Computed values

Ca6Te5 (C2/m); r2SCAN+rVV10; m*_DOS (electrons): 1.3 mₑ; CB effective density of states at 300 K: 3.7e+19 per cm³; energy offset of the second conduction band from the first: 0.38 eV; hole effective mass m_p*: 2.5 mₑ; m_dh*: 6.0 mₑ; VB effective density of states at 300 K: 3.7e+20 per cm³
AgV2O6 (C2/c); DFT-r2SCAN; m*_DOS (electrons): 7.0 mₑ; CB effective density of states at 300 K: 4.6e+20 per cm³; energy offset of the next same-spin conduction band: 2.02 eV; hole effective mass m_p*: 3.7 mₑ; m_dh*: 4.7 mₑ; VB effective density of states at 300 K: 2.6e+20 per cm³
Li2TlBr3 (P-4m2); r2SCAN+rVV10; m*_DOS (electrons): 0.41 mₑ; CB effective density of states at 300 K: 6.6e+18 per cm³; energy offset of the second conduction band from the first: 1.92 eV; hole effective mass m_p*: 1.4 mₑ; m_dh*: 4.0 mₑ; VB effective density of states at 300 K: 2e+20 per cm³
monoclinic Li3Mn2S6U (C2/m); DFT-r2SCAN; m*_DOS (electrons): 20 mₑ; CB effective density of states at 300 K: 2.3e+21 per cm³; energy offset of the next same-spin conduction band: 0.00 eV; hole effective mass m_p*: 1.4 mₑ; m_dh*: 2.0 mₑ; VB effective density of states at 300 K: 7.1e+19 per cm³
monoclinic KCmSiS4 (P21); r2SCAN+rVV10; m*_DOS (electrons): 11 mₑ; CB effective density of states at 300 K: 9.1e+20 per cm³; energy offset of the next same-spin conduction band: 0.01 eV; hole effective mass m_p*: 1.8 mₑ; m_dh*: 3.6 mₑ; VB effective density of states at 300 K: 1.7e+20 per cm³
trigonal GaO4RbSi (P31c); DFT-r2SCAN; m*_DOS (electrons): 0.46 mₑ; CB effective density of states at 300 K: 7.8e+18 per cm³; energy offset of the second conduction band from the first: 1.68 eV; hole effective mass m_p*: 3.6 mₑ; m_dh*: 6.7 mₑ; VB effective density of states at 300 K: 4.3e+20 per cm³
orthorhombic IrKO6Te (Imma); DFT-r2SCAN; m*_DOS (electrons): 1.3 mₑ; CB effective density of states at 300 K: 3.8e+19 per cm³; energy offset of the next same-spin conduction band: 0.00 eV; hole effective mass m_p*: 3.0 mₑ; m_dh*: 4.0 mₑ; VB effective density of states at 300 K: 2e+20 per cm³
hexagonal CuGeNd3S7 (P63); DFT-r2SCAN; m*_DOS (electrons): 1.2 mₑ; CB effective density of states at 300 K: 3.4e+19 per cm³; energy offset of the second conduction band from the first: 0.39 eV; hole effective mass m_p*: 1.5 mₑ; m_dh*: 2.6 mₑ; VB effective density of states at 300 K: 1.1e+20 per cm³
triclinic C7H10FN3O3S (P-1); r2SCAN+rVV10; m*_DOS (electrons): 11 mₑ; CB effective density of states at 300 K: 9e+20 per cm³; energy offset of the second conduction band from the first: 0.15 eV; hole effective mass m_p*: 2.6 mₑ; m_dh*: 3.7 mₑ; VB effective density of states at 300 K: 1.8e+20 per cm³
monoclinic PoRb2Se4 (C2/m); r2SCAN+rVV10; m*_DOS (electrons): 1.7 mₑ; CB effective density of states at 300 K: 5.5e+19 per cm³; energy offset of the second conduction band from the first: 0.69 eV; hole effective mass m_p*: 0.60 mₑ; m_dh*: 0.70 mₑ; VB effective density of states at 300 K: 1.5e+19 per cm³
triclinic C10H15CuN3O4 (P-1); r2SCAN+rVV10; m*_DOS (electrons): 15 mₑ; CB effective density of states at 300 K: 1.5e+21 per cm³; energy offset of the next same-spin conduction band: 1.51 eV; hole effective mass m_p*: 40 mₑ; m_dh*: 16 mₑ; VB effective density of states at 300 K: 1.6e+21 per cm³
orthorhombic MoO5Y2 (Pnma); r2SCAN+U; m*_DOS (electrons): 2.0 mₑ; CB effective density of states at 300 K: 7.1e+19 per cm³; energy offset of the next same-spin conduction band: 0.00 eV; spin splitting between the conduction band edges: 0.14 eV; hole effective mass m_p*: 3.4 mₑ; m_dh*: 3.1 mₑ
orthorhombic CdH4Rb2 (Pnma); DFT-r2SCAN; m*_DOS (electrons): 1.5 mₑ; CB effective density of states at 300 K: 4.5e+19 per cm³; energy offset of the second conduction band from the first: 0.00 eV; hole effective mass m_p*: 2.2 mₑ; m_dh*: 3.7 mₑ; VB effective density of states at 300 K: 1.8e+20 per cm³
orthorhombic Cu2GeSe3 (Cmc21); DFT-r2SCAN; m*_DOS (electrons): 0.062 mₑ; CB effective density of states at 300 K: 3.9e+17 per cm³; energy offset of the second conduction band from the first: 0.55 eV; hole effective mass m_p*: 1.2 mₑ; m_dh*: 1.8 mₑ; VB effective density of states at 300 K: 5.8e+19 per cm³ [measured: Cu2GeSe3 (Imm2): hole mass = 0.4 m_e]
tetragonal MgMoNbO6 (P42nm); r2SCAN+U; m*_DOS (electrons): 3.1 mₑ; CB effective density of states at 300 K: 1.3e+20 per cm³; energy offset of the next same-spin conduction band: 0.25 eV; spin splitting between the conduction band edges: 0.45 eV; hole effective mass m_p*: 3.5 mₑ; m_dh*: 3.1 mₑ
trigonal Br7Nb3S (P3m1); r2SCAN+rVV10; m*_DOS (electrons): 7.2 mₑ; CB effective density of states at 300 K: 4.9e+20 per cm³; energy offset of the second conduction band from the first: 0.67 eV; hole effective mass m_p*: 6.8 mₑ; m_dh*: 11 mₑ; VB effective density of states at 300 K: 9.5e+20 per cm³
C15H10MnO7 (C2/c); r2SCAN+rVV10; m*_DOS (electrons): 3.4 mₑ; CB effective density of states at 300 K: 1.6e+20 per cm³; energy offset of the next same-spin conduction band: 0.19 eV; hole effective mass m_p*: 24 mₑ; m_dh*: 8.9 mₑ; VB effective density of states at 300 K: 6.7e+20 per cm³
monoclinic K2NpO6Rb3 (C2/m); DFT-r2SCAN; m*_DOS (electrons): 39 mₑ; CB effective density of states at 300 K: 6.1e+21 per cm³; energy offset of the second conduction band from the first: 0.89 eV; hole effective mass m_p*: 5.9 mₑ; m_dh*: 12 mₑ; VB effective density of states at 300 K: 1.1e+21 per cm³
orthorhombic BaIn2La2S7 (Pbam); DFT-r2SCAN; m*_DOS (electrons): 0.27 mₑ; CB effective density of states at 300 K: 3.6e+18 per cm³; energy offset of the second conduction band from the first: 0.21 eV; hole effective mass m_p*: 0.79 mₑ; m_dh*: 0.95 mₑ; VB effective density of states at 300 K: 2.3e+19 per cm³
cubic Ag3InS4Ti (P-43m); r2SCAN+rVV10; m*_DOS (electrons): 2.5 mₑ; CB effective density of states at 300 K: 1e+20 per cm³; energy offset of the second conduction band from the first: 0.42 eV; hole effective mass m_p*: 0.81 mₑ; m_dh*: 2.1 mₑ; VB effective density of states at 300 K: 7.6e+19 per cm³
trigonal Cl6NaScSr (P-31c); r2SCAN+rVV10; m*_DOS (electrons): 22 mₑ; CB effective density of states at 300 K: 2.6e+21 per cm³; energy offset of the second conduction band from the first: 0.00 eV; hole effective mass m_p*: 2.5 mₑ; m_dh*: 3.1 mₑ; VB effective density of states at 300 K: 1.4e+20 per cm³
tetragonal B4H16LiY (P-42m); r2SCAN+rVV10; m*_DOS (electrons): 5.9 mₑ; CB effective density of states at 300 K: 3.6e+20 per cm³; energy offset of the second conduction band from the first: 0.22 eV; hole effective mass m_p*: 2.2 mₑ; m_dh*: 2.9 mₑ; VB effective density of states at 300 K: 1.2e+20 per cm³
triclinic Cr2Li3O6Ti (P-1); r2SCAN+U; m*_DOS (electrons): 4.6 mₑ; CB effective density of states at 300 K: 2.5e+20 per cm³; energy offset of the next same-spin conduction band: 0.21 eV; hole effective mass m_p*: 5.6 mₑ; m_dh*: 10 mₑ; VB effective density of states at 300 K: 8.5e+20 per cm³
triclinic Cu5Li2O14Si4 (P-1); DFT-r2SCAN; m*_DOS (electrons): 15 mₑ; CB effective density of states at 300 K: 1.5e+21 per cm³; energy offset of the next same-spin conduction band: 0.02 eV; hole effective mass m_p*: 7.2 mₑ; m_dh*: 7.4 mₑ; VB effective density of states at 300 K: 5e+20 per cm³